H_i near the SiO2/Si0.5Ge0.5(001) interface, Si0.5Ge0.5 strained to Si, 8.4 Å inside Si0.5Ge0.5 from interface 1, neighbours 1 Ge + 1 Si (charge +1) and 1 Si (charge -1); DFT (r2SCAN) (remark: one site in one model; a metastable level in HSE06; the same calculation in HSE06 missed its lab check); energy of the +1/0 transition level relative to the valence-band edge of Si0.5Ge0.5: 0.25 eV